Compound & Case & Method & Mo 3d5/2 binding energy (referenced to the Fermi level, calibrated to one measured line) [eV] & Mo 3d5/2 relative binding energy (substrate line set to zero) [eV] \\
\hline
Mo(110) surface with a 1/2 ML (2×1) oxygen overlayer in threefold sites & surface Mo atom (bonded to 2 O and 10 Mo, and to O of the adsorbate; 1.1 Å below the adsorbate-free surface's top heavy atom) beside intact adsorbed OH, θ = 0.89 nm⁻² & RPBE ΔSCF on r²SCAN+rVV10 geometries & 228.37 & 0.48 \\